Calculated properties

* Sn₄GeS₄Se₆ (Cm, #8), free-standing 2D crystal, 2-layer stack: HSE06+D3(BJ) electron affinity χ 5.31 eV
* Ge₂Si₃ (C2/c, #15), (110) slab, film thickness: 14.0 Å, termination: H: MS-PBEl electron affinity χ 3.43 eV
* NbSe₂IBr (P1̄, #2), free-standing 2D crystal, thickness 1 layer: r2SCAN+D3(BJ) electron affinity χ 4.09 eV
* Zr₂TiSe₆ (P3̄1m, #162), free-standing 2D crystal, 2-layer stack: HSE06+D3 electron affinity χ 5.14 eV
* Zn₃S₂Se (Cmc2₁, #36), (110) slab, 11.3-Å-thick slab: PBEsol electron affinity χ 3.68 eV
* Ga₂SSeTe (Cc, #9), (010) slab, 13.7-Å-thick slab: LDA electron affinity χ 4.60 eV
* Bi3SbSe6 (P21/m), (010) surface, 8.2 Å film: PBEsol electron affinity χ 3.98 eV
* AgBi2S3F (P21/m), (010) surface, 9.8 Å film: PBEsol electron affinity χ 3.81 eV
* RbTiSe₂ (C2/c, #15), (001) slab, 5.5-Å-thick slab: r2SCAN electron affinity χ 3.90 eV
* double perovskite Sr₂CuWO₆, (100) slab, 10.7-Å-thick slab: r2SCAN electron affinity χ 5.12 eV
* RbVO₃ (Pbcm, #57), (010) slab, 11.3-Å-thick slab: HSE06 (remark: doubtful: the run may have ended in a false, metastable or unconverged electronic or spin state) electron affinity χ 2.74 eV
* SrTa₂O₆ (P3̄1m, #162), (101̄1) slab, 10.4-Å-thick slab: PBEsol electron affinity χ 2.87 eV